[r2SCAN-D4//ωB97X-D3(BJ)] gas-phase dissociative electron attachment e⁻ + SiPh(OMe)3 → Si(OMe)3 + Ph⁻ (remark: not checked against measurements): thermochemical threshold E_th(0 K) = 3.36 eV